formula & space group & case & functional & remark & result \\
\hline
CaIn5O8 & F-43m & (111) surface, ending in In over Ca and, on the other side, ending in In over 3 O & DFT (r2SCAN) & - & average surface formation energy 0.80 J m-2; isotropic part of the mean tensile surface stress 1.1 N/m \\
LaMgNiSn$_2$ & P4/nmm & (001) surface, a half layer of Sn termination above La and, on the other side, a half layer of Sn termination above 2 Mg & DFT (r2SCAN) & - & average surface formation energy 1.24 J m-2; isotropic part of the mean tensile surface stress 0.7 N/m \\
Fe$_3$Rh$_4$Zn & R$\bar{3}$m & (0001) surface, Zn termination above Rh and, on the other side, Rh termination above Fe and Rh & DFT (r2SCAN) & - & average surface formation energy 2.32 J m-2; isotropic part of the mean tensile surface stress 1.7 N/m \\
Ba$_2$SrRuO$_6$ & I4/m & (101) surface, a half layer of O termination above Ba, O and O and, on the other side, a half layer of O termination above Sr & DFT (r2SCAN) & - & average surface formation energy 0.94 J m-2; isotropic part of the mean tensile surface stress 0.9 N/m \\
BiSc6S4 & Cmcm & (001) surface, ending in BiSc over Sc and, on the other side, ending in Sc over S & DFT (r2SCAN) & - & average surface formation energy 1.13 J m-2; isotropic part of the mean tensile surface stress 1.4 N/m \\
cubic perovskite BaBiO$_3$ & - & (210) surface, O (out of BiO$_2$) termination above BaO and, on the other side, BiO (out of BiO$_2$) termination above BaO & DFT (r2SCAN) & - & average surface formation energy 0.58 J m-2; isotropic part of the mean tensile surface stress 1.2 N/m \\
ordered Hf$_{0.75}$Ti$_{0.25}$O$_2$ & I$\bar{4}$2m & (101) surface, O termination above Hf & DFT (r2SCAN) & - & average surface formation energy 1.50 J m-2; offset of occupied surface levels above the VB edge 0.15 eV; unoccupied surface-state depth (E$_c$ − E$_{ss}$) 0.27 eV; isotropic part of the mean tensile surface stress 1.3 N/m \\
Ba3Ga3N5 & C2/c & (001) surface, ending in half a plane of Ba over N & DFT (r2SCAN) & The ionisation energy lies outside the usual range, so it may be wrong & average surface formation energy 0.74 J m-2; unoccupied surface-state depth (E$_c$ − E$_{ss}$) 1.33 eV; isotropic part of the mean tensile surface stress 0.7 N/m \\
Nb$_3$S$_4$ & P6$_3$/m & (11$\bar{2}$0) surface, S termination above Nb and, on the other side, S termination above Nb and NbS & DFT (r2SCAN) & - & average surface formation energy 0.92 J m-2; isotropic part of the mean tensile surface stress 0.7 N/m \\
Mn$_4$CoAl$_5$ & P4/mmm & (100) surface, 5 Al termination above Mn$_4$Co and, on the other side, Mn$_4$Co termination above 5 Al & DFT (r2SCAN) & - & average surface formation energy 2.02 J m-2; isotropic part of the mean tensile surface stress 1.4 N/m \\
VCrMnAl & F-43m & (111) surface, ending in V over Mn and, on the other side, ending in Cr over Al & DFT (r2SCAN) & - & average surface formation energy 2.53 J m-2; isotropic part of the mean tensile surface stress -1.4 N/m \\
Hg2ZnTe3 & Cc & (110) surface, ending in Hg over Te, Hg and Te and, on the other side, ending in Te over Hg and Te & r²SCAN+rVV10 & - & average surface formation energy 0.44 J m-2; isotropic part of the mean tensile surface stress 0.1 N/m \\